DFT results

| Formula | System | Theory | Remark | Back-bond strength as mean ICOHP before modification, In–P bonds that stay intact at surface In bonding to 1 added Cl [eV] | Mean ICOHP of the intact In–P back bonds after modification, for surface In bonded to 1 added Cl [eV] |
|---|---|---|---|---|---|
| HCl-adsorbed InP(110) (surface density 4.1 HCl nm⁻², no preadsorbed species) | simulation cell with a 1.47 nm² cross-section parallel to the surface | r²SCAN+rVV10 | from a provisional projection | -4.89 | -4.42 |